| Crystal | Symmetry | Case | Method | Result |
|---|---|---|---|---|
| orthorhombic Al₂CuMg | #63 | (1 7 0) slab | DFT (r2SCAN) | surface formation energy 1.14 J/m2 |
| monoclinic Be₄S₅Zn | #4 | - | r2SCAN, without spin-orbit coupling, over all directions | electron band mass 0.56 m_0 |
| CsAsS3 | Cmce | - | r2SCAN+rVV10 | net spin moment 0.00 μB per atom |
| cubic GaMg₂Pt | #225 | (2 1 0) slab | DFT (r2SCAN) | surface formation energy 0.76 J/m2 |
| tetragonal La₂NiO₄ | #138 | - | r2SCAN+U | shear modulus 54 GPa; Young's modulus E 143 GPa |
| monoclinic Ge₂Ir | #10 | (1 1 0) slab | DFT (r2SCAN) | work function Φ 4.71 eV |
| rhombohedral O₁₁Ta₂W₂ | #166 | - | r2SCAN+D4 | net spin moment 0.00 μB per atom |
| tetragonal AlBr₃La₂Y | #123 | - | vdW-DF2 | net spin moment 0.00 μB per atom |
| NdCu2O4 | C2/c | - | DFT (r2SCAN) | shear modulus 61 GPa; Young's modulus E 162 GPa |
| α-Bi₂O₅Se | #39 | lead incorporated on the bismuth sublattice | the study of a defect (r2SCAN+rVV10, against HSE06's band edges) | dopant E_form (mid-gap Fermi level) 0.13 eV |
| orthorhombic ordered HfSn₀.₅Si₀.₅ | #51 | - | DFT (r2SCAN) | volume per atom 19.7 Å3/atom |
| cubic HfO₈Sr₆ | #225 | - | DFT (r2SCAN) | calculated density 5.31 g/cm3; decomposition energy (negative if stable) 24 meV per atom; atomization energy per atom 5.83 eV/atom |